{"formula": "isolated Bi atom adsorbed at the B-type ledge of Pd(111) (triangular microfacet geometry)", "xc": "GGA-PBEsol", "remark": "the program warned about an electronic state", "nearest-neighbor Pd distance at the step foot [Å]": 2.69, "Bader atomic charge at the step foot [e]": 0.62, "size of the Hirshfeld local spin moment at the step foot [μB]": 0.00}